{"compound": "P(CH3)2* on Cu(111)", "method": "optB88-vdW//rev-vdW-DF2", "remark": "the same calculation in rev-vdW-DF2 missed its lab check", "formation energy E_f with respect to gaseous CH4, PH3 and H2 [eV]": -0.08}